GGA-PBE run on AlGaNAs (Cm), Cm-ordered, unlike-pair fraction 58% (remark: doubtful: it includes the strain energy of another functional's geometry) finished: energy relative to the Pm ordering = -0.849 meV atom⁻¹
GFN1-xTB (tight binding) run on ordered Al0.5Ga0.5As (Pmc21) finished: energy relative to the Pm ordering = -5.197 meV atom⁻¹
MACE-MPA-0 (machine-learned potential) run on NbZr2CN2 (Cm), Cm-ordered, unlike-pair fraction 44% finished: energy relative to the Pm ordering = -13.84 meV atom⁻¹
LDA run on ordered Mg0.25Cd0.75Te (P1), Cm-ordered, unlike-pair fraction 42% (remark: doubtful: it includes the strain energy of another functional's geometry) finished: energy relative to the Pm ordering = -0.048 meV atom⁻¹
r²SCAN run on MoHfO5 (Cm), Cm-ordered, unlike-pair fraction 71% finished: energy relative to the Pm ordering = -44.28 meV atom⁻¹
PET-MAD-S 1.6 (machine-learned potential) run on ordered Sc0.25In0.25Al0.5N (P1), P1-ordered, unlike-pair fraction 56% finished: energy relative to the Pm ordering = -6.759 meV atom⁻¹
r2SCAN+SOC run on ordered W0.375Mo0.625N (Pmm2), Pmm2-ordered, unlike-pair fraction 56% (remark: doubtful: it includes the strain energy of another functional's geometry) finished: energy relative to the Pm ordering = 0.063 meV atom⁻¹
TPSS run on W2NbCN2 (Cm), Cm order with 67% unlike pairs (remark: doubtful: it includes the strain energy of another functional's geometry) finished: energy relative to the Pm ordering = 11.28 meV atom⁻¹